Calculated properties

At the r2SCANh level, AuLi₅O₄ (I4̄, tetragonal) shows a magnetic moment per atom of 0.00 μB per atom.